Simulation summary

aqueous [Zn(H$_3$SiO$_4$)(OH)(H$_2$O)$_4$] complex, octahedral, singlet, ligand bound by 1 O, protonated at O ×3; ligand, in any protonation state: silicate | ωB97M-V/SMD//B3LYP-D4 with no outer waters | Zn–ligand Wiberg bond order (O donor): 0.15 | WBI of the Zn–O(hydroxide) bond: 0.18 | smallest WBI between Zn and a coordinated water molecule: 0.08 | maximum Zn–OH₂ Wiberg bond index: 0.09
[Zn(H$_3$SiO$_4$)(H$_2$O)$_5$]+ (solvent: water), octahedral, singlet, ligand bound by 1 O, protonated at O ×3; ligand, in any protonation state: silicate | ωB97M-V/SMD//B3LYP-D4 with no outer waters | Zn–ligand Wiberg bond order (O donor): 0.17 | smallest WBI between Zn and a coordinated water molecule: 0.10 | maximum Zn–OH₂ Wiberg bond index: 0.11